First-principles data

Within LDA, the (110) surface of WAs (I41md) (5.9 Å film) is found to have a ⟨d_NN⟩ of 2.501 Å, a geometric slab thickness excluding atomic radii of 4.837 Å and a closest atom–atom distance of 2.418 Å.